Computed values

Crystal, Symmetry, Case, Functional, Result, observed
(0001) C40 niobium disilicide surface, No. 181, 8.8 Å slab, DFT (PBEsol), work function 4.06 eV, NbSi2 (P6222): work function = 4.34 eV
Mo5As4, I4/m, "neutral Mo vacancy (12-fold site), 27-atom cell, Mo-rich", DFT (r2SCAN), formation energy 2.25 eV, -